Calculated properties

Formula & Symmetry & Functional & Sommerfeld coefficient γ [mJ/(mol K²)] \\
\hline
TiTeSe & P3m1 & PBEsol with the coupling to phonons & 4.57 \\